First-principles data

C6LaY2 in C2/m
functional: r2SCAN
DOS at E_F: 0.28 per eV per atom